Simulation summary

According to CHGNet 0.3.0 (machine-learned potential), AuCu3-type Sn3Y (-2.4% uniaxial strain along [111]) has an atomic volume of 26.3 Å³ per atom.
According to SCAN, MnWAl2 (P4/mmm) has a mean density of states in a window of roughly ±0.2 eV centred on E_F of 0.422 states/eV per atom, a mean carrier speed at the Fermi energy of 4.221 10⁵ m/s, a spin polarization near the Fermi level of -26.09 % and a highest spin moment of any atom of 3.276 μB.
According to PET-MAD-S 1.6+D3(BJ) (machine-learned potential), P4SeS5 (Cm) (at 1 GPa) (remark: without LO-TO splitting) has a highest Γ-point phonon frequency of 456 cm-1.
At the MACE-MPA-0 (machine-learned potential) level, GaIn2Sb3 (I-4m2) shows an atomic volume of 33.9 Å³ per atom.